Task: estimate the PET-OMat-S (machine-learned potential) result for In₅NAs₄ (I4̄m2, no. 119).
Answer: stiffness matrix element C44 35.34 GPa, Poisson's ratio (Hill) 0.290, empirical Vickers hardness estimate 4.112 GPa, polycrystalline longitudinal sound velocity 4.056 km/s, aggregate shear-wave velocity VS 2.207 km/s and Debye temperature (elastic) 246.3 K